Computed values

formula	system	functional	remark	log10 of the rate constant of crossing the barrier in s⁻¹ (from the adsorbed state, 100 °C)	log10 of the rate constant of crossing the barrier in s⁻¹ (from the adsorbed state, 200 °C)	log10 of the rate constant of crossing the barrier in s⁻¹ (from the adsorbed state, 300 °C)	log10 of the rate constant of crossing the barrier in s⁻¹ (from the adsorbed state, 400 °C)
α-cristobalite SiO2(101) at a hydroxyl coverage of 4.9 nm⁻² (one OH per silanol Si)	reaction O-AlMe2* + iPrOH → O-AlMe(OiPr)* + CH4 (co-reactant's ligand exchange; following O-H* + AlMe3 → O-AlMe2* + CH4; the grafted Al is bonded to one O and one OH of the surface), A_cell = 1.63 nm²	transition-state theory on HSE06-D3(BJ)//r²SCAN+rVV10 with a ωB97M-V cluster correction	r2SCAN+rVV10 missed its lab check on barriers	0.4	3.1	4.8	6.0
β-Si3N4(0001) surface with 6.0 NH2/nm² and 6.0 NH/nm²	reaction N-W(NtBu)2(NMe2)* + NH3 + NH3 → N-W(NtBu)2(NH2)* + HNMe2 + NH3 (co-reactant's ligand exchange; following N-H* + W(NtBu)2(NMe2)2 → N-W(NtBu)2(NMe2)* + HNMe2; the grafted W is bonded to one NH of the surface), A_cell = 1.50 nm²	transition-state theory on r²SCAN+rVV10	this method missed its lab check on barriers; a higher saddle may lie on the way	-12.6	-7.9	-4.8	-2.7